DFT results

Q: What does ωB97M-V//ωB97X-D3(BJ) give for gaseous WOI2⁺ (cation of: diiodooxotungsten)?
A: The multiplicity of the most stable spin state is 2.